Q: What does r2SCAN give for Ta at the Σ3 (112)[1-10] symmetric tilt grain boundary in fcc Ir (one solute atom per 0.72 nm²) (remark: not checked against measurements)?
A: The solute segregation energy at the fracture surface, lowest-energy site of both surfaces, relative to a substitutional site in bulk Ir (negative means attraction to the surface) is -0.23 eV.

Q: What does r2SCAN give for the Ir(111)/Si-terminated 3C-SiC(111) coincidence interface containing Mg (one solute per 0.77 nm² of interface, lattice-matched at 4:3 surface cells with a 30° twist, mismatch strain of 1.9% and 1.9% taken up by SiC) (remark: not checked against measurements; an idealized interface, with no sites tried inside the SiC; the conductor would break within itself first; includes a transfer of charge that parted faces wouldn't have)?
A: The free-surface segregation energy of a solute from a substitutional site in bulk Ir to the SiC fracture surface (negative if bound) is -0.07 eV.